- TaTiGe2Si2 in Amm2: DFT-PBEsol formation energy from the elements -0.38 eV atom⁻¹